Computed values

crystal & system & method & remark & result \\
\hline
amorphous In-Zn-O with In:Zn = 1:3 & O atom (bonded to 1 In and 3 Zn; 2.62 Å from the defect) at an O vacancy with one H 2.1 Å away (charge -1; as H on metal; the missing O was bonded to 2 In and 2 Zn; the metals nearest to the vacant site are Zn at 1.7 Å, In at 2.0 Å, Zn at 2.3 Å, In at 2.6 Å and Zn at 2.6 Å) & HSE06 on r2SCAN geometries & such values missed their lab check; a learned potential made the glass; it may ionize in a larger cell; metals trap two of the electrons, and in HSE06 such forms are almost never as stable as charge +1 & quadrupole coupling C_Q of ¹⁷O -1.53 MHz \\
amorphous Ga-Zn-O with Ga:Zn = 1:5 & O atom (bonded to 4 Zn; 3.38 Å from the defect) at interstitial H (charge +1; as a hydroxyl; nearest metals Zn at 2.4 Å, Zn at 2.4 Å, Zn at 2.5 Å, Zn at 2.6 Å and Zn at 2.8 Å) & r²SCAN & not checked against measurements; a learned potential made the glass; includes a lasting rearrangement of the glass; without the cell's charged background, about 0.2 eV higher per unit of positive charge; with the core hole its sign may differ & initial-state O 1s binding-energy shift (relative to its element's mean in the defect-free film) 0.37 eV; initial-state O 1s binding-energy shift (relative to the same atom without the defect) -0.01 eV \\
a-InGaZnO (In:Ga:Zn = 2:3:1) & O atom (bonded to 3 In and 1 Zn; 2.58 Å from the defect) at an O vacancy (charge +2; the missing O was bonded to 2 In, 1 Ga and 1 Zn; nearest metals In at 2.3 Å, In at 2.6 Å, Zn at 2.7 Å, Ga at 2.7 Å and In at 3.4 Å) & r²SCAN & not checked against measurements; a learned potential made the glass; without the cell's charged background, about 0.2 eV higher per unit of positive charge; with the core hole its sign may differ & initial-state O 1s binding-energy shift (relative to its element's mean in the defect-free film) 0.59 eV; initial-state O 1s binding-energy shift (relative to the same atom without the defect) 0.33 eV \\
N-adsorbed Ag(111) (θ = 13.9 N/nm², initially adsorbate-free surface) & reaction NH3(g) → N(surface) + 3/2 H2(g), simulation cell with a 0.86 nm² cross-section parallel to the surface & r2SCAN+rVV10 & this method missed its lab check; a rebuilt layer, which a real surface needn't reach; the slab may be too thin & mean reaction energy (from zero up to this coverage) 3.60 eV \\